Simulation summary

According to LAK on r2SCAN geometries, an O atom (bonded to 2 In, 1 Ga and 1 Zn; 3.04 Å from the defect) at an O vacancy holding one H (charge -1; as H on metal; the missing O was bonded to 2 In, 1 Ga and 1 Zn; nearest metals In at 1.7 Å, Zn at 2.2 Å, Ga at 2.3 Å, In at 3.1 Å and Ga at 3.4 Å) in In-Ga-Zn oxide (amorphous, 2:3:1 metal atomic ratio) (remark: such values missed their lab check; a learned potential made the glass; it may ionize in a larger cell; metals trap two of the electrons, and in HSE06 such forms are almost never as stable as charge +1) has a C_Q(¹⁷O) of -2.80 MHz.
At the HSE06 on r2SCAN geometries level, an O atom (bonded to 1 In, 1 Ga and 1 Zn; 3.79 Å from the defect) (the lower in coupling of 2 such) at interstitial H (charge +1; as a hydroxyl; nearest metals Zn at 2.5 Å, Zn at 2.5 Å, Zn at 2.6 Å, In at 2.7 Å and In at 3.2 Å) in In-Ga-Zn oxide (amorphous, 2:1:3 metal atomic ratio) (remark: such values missed their lab check; a learned potential made the glass; includes a lasting rearrangement of the glass) shows a C_Q(¹⁷O) of 5.03 MHz.
At the r2SCAN meta-GGA level, an O atom (bonded to 1 In and 2 Ga at 1.85 to 2.11 Å) in amorphous In-Ga-Zn oxide (In:Ga:Zn = 1:2:1) (defect-free, quenched sample 7) (remark: such values missed their lab check; a learned potential made the glass) shows a C_Q(¹⁷O) of 4.78 MHz and an asymmetry parameter of the nuclear quadrupole interaction of 0.75.
According to HSE06 on r2SCAN geometries, an O atom (bonded to 2 Ga and 1 Zn at 1.86 to 1.92 Å) in amorphous Ga-Zn oxide (Ga:Zn = 1:5) (defect-free, quenched sample 7) (remark: such values missed their lab check; a learned potential made the glass) has a C_Q(¹⁷O) of 6.35 MHz.